Computed values

1. Cr₀.₃₇₅Ni₀.₆₂₅O [Fm3̄m], random mixed crystal: DFT-HSE06 (remark: The cell didn't keep the structure that is given, since it was strained by 9%, so its values are those of a distorted form) calculated energy band gap 1.15 eV
2. orthorhombic Ac₂PtZn₃ intermetallic [Pmm2]: DFT-r2SCAN energy of the lowest-lying plasmon 11.13 eV
3. tetragonal Li₂PtAu₅ intermetallic [I4/mmm]: DFT-r2SCAN quadrupole asymmetry parameter for lithium 0.09, EFG V_zz (Pt) -9.68 ×10²¹ V/m², quadrupole asymmetry parameter for platinum 0.00
4. tetragonal SrPdAu₄In intermetallic [I4̄m2], Mössbauer hyperfine parameters of 197Au: DFT-r2SCAN quadrupole splitting ΔE_Q of Au -2.09 mm/s, EFG V_zz (Au) -18.3 ×10²¹ V/m², quadrupole asymmetry parameter for gold 0.70
5. rhombohedral GdSiO [R3̄m]: r2SCAN + SOC magnetic anisotropy energy density 0.36 MJ/m³, magnetic anisotropy energy (MAE) 0.12 meV per magnetic atom
6. triclinic Tc₂O₃F₂ [P1̄]: DFT-r2SCAN (remark: The state that began with all its spins parallel has moments of quite other sizes, and lies 126 meV per spin above this order in r2SCAN, which is far less than in the model. So its spins don't follow the model, and none of these values can be relied on) mean-field ordering temperature 953 K, magnon bandwidth 228 meV, spin-wave velocity along the fastest direction 41 km/s
7. I-42d AgGaSe2(101) on I-42d MgGeP2(101), fit 2: r2SCAN+rVV10 separation work 0.88 J/m2, dipole at the interface 0.52 eV
8. rhombohedral indium iridium selenide (InIrSe₃) [R3̄], Mössbauer hyperfine parameters of 193Ir: DFT-r2SCAN quadrupole splitting ΔE_Q of Ir 0.52 mm/s, EFG V_zz (Ir) 3.39 ×10²¹ V/m², quadrupole asymmetry parameter for iridium 0.00
9. ZrCuSiP [P4/nmm], electrons: r2SCAN + SOC (remark: The undoped crystal's own electrons and holes change the coefficient by 10 μV/K or more up to 10²¹ per cm³ at 300 K, up to 10²¹ at 600 K and up to 10²¹ at 900 K, and the second set's often at heavier doping and lower temperature too. Those values hang on the overlap, and on giving electrons and holes the same relaxation time. r2SCAN can close a real gap. HSE06 gives these bands no gap) thermoelectric power at room temperature and a carrier density of 1e+20 cm⁻³ -6 uV/K
10. Nb9O21(PO4) [I-4], N on O's site, site 8g at 0.05 0.12 -0.0: r2SCAN with HSE06 band edges (remark: By its imaginary polar vibration the perfect crystal would distort at 0 K, and these numbers are for the undistorted form) classical electron capture barrier for charge state 0 0.14 eV
11. tetragonal holmium iridium silicide (Ho₅Ir₄Si₁₀) [P4/mbm]: DFT-r2SCAN EFG V_zz (Ir) -8.02 ×10²¹ V/m², quadrupole asymmetry parameter for iridium 0.61, unsigned quadrupole coupling constant (QCC) of Ir 158 MHz, highest Ir NQR frequency 84.0 MHz
12. monoclinic silver iron oxide (AgFeO₂) [C2/c]: r2SCAN + SOC iron orbital moment m_orb for the [1 0 0.53] spin direction 0.019 Bohr magnetons, Fe orbital moment for magnetization along the b axis 0.016 Bohr magnetons
13. tetragonal Ca₅PtAg₄ intermetallic [P4/mmm]: DFT-r2SCAN EFG V_zz (Pt) -5.15 ×10²¹ V/m², quadrupole asymmetry parameter for platinum 0.00
14. orthorhombic zinc gallium oxide (ZnGa₂O₄) [Imma], point defect Mg_Ga, Wyckoff 4a (0, 0, 0), at the chemical potential limit that most favors the defect: r2SCAN with HSE06 band edges (remark: further charges may be stable) formation energy ΔE_f with the Fermi level at the center of the bandgap 0.85 eV
15. orthorhombic Ni₁₄RhPt intermetallic [Amm2]: r2SCAN + SOC magnetic anisotropy energy density 1.00 MJ/m³, magnetic anisotropy energy (MAE) 0.075 meV per magnetic atom, magnetic anisotropy field H_K 3.3 T, dimensionless magnetic hardness (κ) 1.48, upper limit of the energy product 114 kJ/m³
16. Fm-3m Cs2GeF6(110) on Fd-3m C(110): r2SCAN+rVV10 separation work 0.23 J/m2, interfacial dipole energy 0.05 eV
17. tetragonal HfGeTe [P4/nmm]: HSE06 + SOC Seebeck tensor component S_aa at room temperature without doping 2 uV/K, Seebeck tensor component S_aa at 600 K without doping 2 uV/K, Seebeck tensor component S_aa at 900 K without doping 5 uV/K, Seebeck coefficient along c at zero doping and T = 300 K -7 uV/K, Seebeck coefficient along c at zero doping and T = 600 K -14 uV/K, Seebeck coefficient along c at zero doping and T = 900 K -18 uV/K
18. tetragonal ruthenium aluminum boride (Ru₄Al₃B₂) [P4/mmm]: HSE06 + SOC Seebeck tensor component S_aa at room temperature without doping -1 uV/K, Seebeck tensor component S_aa at 600 K without doping 1 uV/K, Seebeck tensor component S_aa at 900 K without doping 6 uV/K, Seebeck coefficient along c at zero doping and T = 300 K 0 uV/K, Seebeck coefficient along c at zero doping and T = 600 K 0 uV/K, Seebeck coefficient along c at zero doping and T = 900 K 1 uV/K
19. monoclinic calcium aluminum nitride (Ca₃AlN₃) [P2₁/c], point defect Nᵢ, at the allowed chemical potentials that minimize its formation energy: r2SCAN with HSE06 band edges (remark: further charges may be stable) formation energy at the VBM for charge state +3 0.53 eV, formation energy at the VBM for charge state +2 1.29 eV
20. K2Cu2OsO6 [R-3m]: r2SCAN+U EFG V_zz (Os) 0.59 ×10²¹ V/m², quadrupole asymmetry parameter for osmium 0.00, unsigned quadrupole coupling constant (QCC) of Os 12.3 MHz, highest Os NQR frequency 6.15 MHz
21. monoclinic Mg₂RhIr intermetallic [Cm]: DFT-r2SCAN EFG V_zz (Rh) 1.52 ×10²¹ V/m², quadrupole asymmetry parameter for rhodium 0.45, EFG V_zz (Ir) -10.5 ×10²¹ V/m², quadrupole asymmetry parameter for iridium 0.25, unsigned quadrupole coupling constant (QCC) of Ir 207 MHz, highest Ir NQR frequency 105 MHz
22. KSn2VF8 [P-1]: r2SCAN + SOC vanadium orbital moment m_orb for the [0.15 1 −0.56] spin direction -0.044 Bohr magnetons, vanadium orbital moment m_orb for the [1 −0.75 −0.44] spin direction -0.038 Bohr magnetons
23. Cu2HgO4 [I41/a], interstitial Hg, in equilibrium with the phases into which the crystal would decompose: r2SCAN with HSE06 band edges (remark: further charges may be stable) formation energy ΔE_f with the Fermi level at the center of the bandgap 2.40 eV
24. orthorhombic HfTiMn intermetallic [Imma]: DFT-r2SCAN Curie temperature 472 K, mean-field ordering temperature 539 K, Weiss constant θ 539 K
25. hexagonal Cu₄AuZn intermetallic [P6/mmm], Mössbauer hyperfine parameters of 197Au: DFT-r2SCAN quadrupole splitting ΔE_Q of Au -0.85 mm/s, EFG V_zz (Au) -7.97 ×10²¹ V/m², quadrupole asymmetry parameter for gold 0.00
26. Y6Au2N [P21/c]: DFT-r2SCAN EFG V_zz (Au) 11.8 ×10²¹ V/m², quadrupole asymmetry parameter for gold 0.34, unsigned quadrupole coupling constant (QCC) of Au 156 MHz, highest Au NQR frequency 79.3 MHz
27. trigonal strontium platinum zinc silicide (SrPt₂ZnSi₂) [P3̄m1]: DFT-r2SCAN visible light transmittance of a 10 nm film 36 %
28. orthorhombic MnFe₂Al₃ intermetallic [Pmmm]: DFT-r2SCAN bulk modulus 126 GPa
29. tetragonal MnRhIr₂ intermetallic [P4/mmm]: DFT-r2SCAN EFG V_zz (Ir) -4.10 ×10²¹ V/m², quadrupole asymmetry parameter for iridium 0.53, unsigned quadrupole coupling constant (QCC) of Ir 80.8 MHz, highest Ir NQR frequency 42.3 MHz
30. Na2TlTbCl6 [R3]: DFT-HSE06 (remark: 4f levels left out) calculated band gap with SOC 5.06 eV, calculated smallest same-k valence-to-conduction gap with SOC 5.09 eV
31. SrCrTeO6 [P312]: DFT-r2SCAN 1D u_rms(Sr) at 298 K 0.090 Å, 1D u_rms(Cr) at 298 K 0.072 Å, 1D u_rms(Te) at 298 K 0.068 Å, 1D u_rms(O) at 298 K 0.090 Å
32. triclinic Dy₂Co(SO₄)₂(TeO₃)₂ [P1̄], calculated at 300 K: r2SCAN+U lattice contribution to the thermal conductivity along a within one grain of size 100 nm 2.2 W m-1 K-1, b-axis κ_ph within one 100 nm crystallite 1.5 W m-1 K-1, lattice thermal conductivity κ_L of an individual 100 nm crystallite along the c axis 1.5 W m-1 K-1